Computed values

With DFT-r2SCAN, we obtain for Ti6C5O (C2/m) a density of states N(E) averaged over approximately EF ± 0.4 eV of 0.262 states/eV per atom.